[GGA-PBEsol] Sn2STe (R-3m): unit cell dimension a = 4.256 Å, c-axis lattice parameter = 20.62 Å, calculated density = 6.117 g/cm^3, mean distance to the closest neighbouring atom = 2.947 Å, separation of the closest pair of atoms = 2.892 Å
[DFT-LDA] MgTe (Fm-3m), (001) surface, 11.9 Å film: IP = 5.2 eV
[GGA-PBE] LaYO3 (P3m1): unit cell dimension a = 3.816 Å, c-axis lattice parameter = 6.054 Å, calculated density = 6.000 g/cm^3, mean distance to the closest neighbouring atom = 2.334 Å, separation of the closest pair of atoms = 2.231 Å
[r2SCAN meta-GGA] ScInSi2O7 (C2): unit cell dimension a = 6.592 Å, b lattice parameter = 8.572 Å, c-axis lattice parameter = 4.698 Å
[GGA-PBE] Zn₃GeO₄(11-20) surface (R3m), thickness t = 5.1 Å: CBM depth below vacuum = 4.4 eV
[DFT-LDA] D019 Ti₃Ga (P6₃/mmc): electronic DOS in a window of about ±0.4 eV centered on the Fermi energy = 1.017 states/eV per atom
[GGA-PBEsol] LuNiZnIn(1 1 0) surface (F-43m), thickness t = 9.1 Å: mean distance to the closest neighbouring atom = 2.669 Å, film thickness (nucleus to nucleus) = 8.057 Å, separation of the closest pair of atoms = 2.594 Å
[HSE06@PBE] InGa₂AlP₄ (P-4m2): calculated width of the largest electronic gap close to EF = 2.130 eV, calculated HOMO-LUMO gap = 2.130 eV
[PBEsol+D3] orthorhombic BaCl2 (Pnma), (001) surface, 4.7 Å film: CBM depth below vacuum = 2.3 eV
[revPBE] ilmenite CdTiO₃(10-11) surface, thickness t = 17.3 Å: IP = 5.7 eV
[PET-MAD-S 1.6 (machine-learned potential)] rock-salt LaS (Fm-3m), (001) surface, 11.6 Å film: γ_surf = 0.6 J/m^2
[GGA-PBE] In₂Al₃As₅ (Cm), neutral As vacancy (V_As) (site 4 of 5), 30-site supercell (remark: doubtful): net spin magnetic moment per cell = 0.000 μ_B, maximum local spin moment = 0.000 μ_B
[GGA-PBE] Ni₂GeSi(1 0 0) surface (P2₁), thickness t = 9.1 Å: electronic DOS in a window of about ±0.2 eV centered on the Fermi energy = 0.355 states/eV per atom
[GGA-PBEsol] Ga₂AlAs₃ (P3m1): unit cell dimension a = 4.024 Å, c-axis lattice parameter = 9.846 Å, calculated density = 4.706 g/cm^3, mean distance to the closest neighbouring atom = 2.461 Å, separation of the closest pair of atoms = 2.459 Å
[PBEsol+D3(BJ)] dhcp Cu(0001) surface, thickness t = 6.2 Å (remark: doubtful: the k-mesh, or the interpolation on it, may be too coarse): γ_surf = 2.7 J/m^2; vs observed: Cu (Fm-3m): mean surface energy = 1.67 J/m² (near melting point)
[GGA-PBE] HfTiSi4 (F222), (110) surface, 8.5 Å film: electron work function = 4.1 eV
[GGA-PBEsol] MgBi (P-6m2), (11-20) surface, 3.6 Å film: electronic DOS in a window of about ±0.2 eV centered on the Fermi energy = 0.414 states/eV per atom
[PET-OMat-S (machine-learned potential)] rutile TiO2 (P42/mnm), Nb substituting for Ti, 1 in 8: energy of substitution = 1.5 eV
[PBE+D3(BJ)] SnGeSi₂O₈ (Cmmm), neutral O vacancy (V_O) (next to 1 Ge and 2 Si), 24-atom cell, μi = μi(pure element): defect formation energy = 4.1 eV
[WC] θ-TaN(11-20) surface, thickness t = 8.8 Å (remark: doubtful: it includes the strain energy of another functional's geometry): γ_surf = 3.6 J/m^2
[GGA-PBEsol] PdSeS(0 1 0) surface (Pca2₁), thickness t = 17.6 Å: mean distance to the closest neighbouring atom = 2.269 Å, film thickness (nucleus to nucleus) = 15.98 Å, separation of the closest pair of atoms = 2.235 Å
[GGA-PBE] trigonal Te(0001) surface, thickness t = 13.9 Å: electron work function = 4.7 eV; vs observed: Te (P3121): work function = 4.8 eV (approximate value)
[optB88-vdW] TaTiSe4 (P-6m2), neutral Ti interstitial, 24-atom cell: electronic DOS in a window of about ±0.4 eV centered on the Fermi energy = 0.609 states/eV per atom
[GGA-PBEsol] Ge₂SSe₃, 2D form: unit cell dimension a = 3.505 Å, b lattice parameter = 6.124 Å, vertical distance between the top and bottom atoms = 3.046 Å
[GGA-PBEsol] BaHfO₂ (R3m) (remark: doubtful: the gap is so narrow that the bands may be crossed or inverted): calculated minimum vertical band gap = 0.168 eV
[GGA-PBE] WTiO₄ (P-42₁m): enthalpy of formation = -2.4 eV atom⁻¹
[PET-MAD-S 1.6 (machine-learned potential)] β-WSi₂(11-20) surface, thickness t = 9.9 Å: γ_surf = 2.1 J/m^2
[PET-MAD-S 1.6 (machine-learned potential)] TaNbP₄ (Cm): lowest ω_opt(Γ) (< 0 if imaginary) = 145.8 1/cm
[SevenNet-l3i5 (machine-learned potential)] Bi₂InSbTe₃Se₃, neutral antisite Se on the Te sublattice (Se_Te) (next to 1 Bi and 2 In) in a sheet, 20-atom cell, μi = μi(pure element): defect formation energy = -0.3 eV
[GGA-PBEsol] TaV2Nb3C6 (C2/m): electronic DOS in a window of about ±0.4 eV centered on the Fermi energy = 0.412 states/eV per atom, mixing enthalpy with respect to C2/m TaNbC₂ and C2/m VNbC₂ = 9.783 meV per atom
[GGA-PBEsol] In₃NPAs (Imm2), neutral N vacancy (V_N), 30-atom cell, μi = μi(pure element): defect formation energy = 0.5 eV
[GGA-PBE] WMoS₄, 2D form: CBM depth below vacuum = 4.1 eV